Simulation summary

BaAgF6 (C2/m); r²SCAN; energy cost of F2 loss 0.79 eV per molecule; mass of F2 liberated in step 1 per unit mass of starting material 5.3 %
Sc4PtSi4 (C2/m); r²SCAN; formation energy from the elements -0.97 eV atom⁻¹
ScZr3Ni12 (P-6m2); r²SCAN; total magnetic moment per atom 0.00 μB/atom
Rb2CoMnO4 (I-4); r²SCAN; density ρ 4.53 g/cm³; atomization energy per atom 4.28 eV atom⁻¹; total density of states (TDOS) at EF 0.28 per eV per atom
LaMgGa (Imma), no spin; r²SCAN; density ρ 5.37 g/cm³; atomization energy per atom 3.28 eV atom⁻¹; total density of states (TDOS) at EF 0.427 per eV per atom
AgBaErS3 (C2/m); GGA-PBE; density ρ 5.71 g/cm³; decomposition energy (negative if stable) 18 meV per atom
LiSr2Nb3O10 (I-4m2); r²SCAN; mean atomic volume 13.4 Å³/atom
BeSiS3 (C2221); r²SCAN; density ρ 2.43 g/cm³; atomization energy per atom 4.36 eV atom⁻¹
LaGaAl (P-6m2); GGA-PBEsol; formation energy from the elements -0.59 eV atom⁻¹
MnRhPd (P4/nmm); r²SCAN; maximum local moment m_max 3.91 μ_B; magnetization 0.00 T; modulus of the electron spin polarization P(EF) 0.0 %; FM stabilisation energy against the most favourable competing order -170.5 meV per magnetic atom
Sc2CoSn6 (Cmmm); r²SCAN; bulk elastic modulus 74 GPa
K2LiAuO2 (P4/mmm); r²SCAN+rVV10; computed smallest direct gap 1.82 eV
Na2LiVO4 (I-4); r²SCAN; total magnetic moment per atom 0.00 μB/atom
KLi2CrF6 (P-31m); r²SCAN+U; formation energy from the elements -3.12 eV atom⁻¹
Co2RhPt2 (P4/m); r²SCAN; formation energy from the elements -0.08 eV atom⁻¹
Pd3O4 (Pm-3n); GGA-PBE; modulus of rigidity 41 GPa; Young's modulus 113 GPa
Cu2HgS2 (Amm2); r²SCAN; formation energy from the elements -0.18 eV atom⁻¹
Co2PtS3 (P42/mmc); r²SCAN+rVV10; mean atomic volume 17.8 Å³/atom
K2FeCl6 (Fm-3m); GGA-PBE; mean atomic volume 26.6 Å³/atom
K3Cr4F12 (P1); r²SCAN+U; mean atomic volume 14.3 Å³/atom
CuAlSnSe4 (P222); r²SCAN; electronic dielectric permittivity εel (r2SCAN meta-GGA) 8.57
CaCr2Se4 (Fd-3m); r²SCAN fit to orders, mean field; TC^MFA (total-energy mapping) 364 K
rhombohedral KAsF6 (R-3); PBE0; formation energy from the elements -2.55 eV atom⁻¹
Na3Mn2S4 (C2); r²SCAN; computed electronic band gap 0.00 eV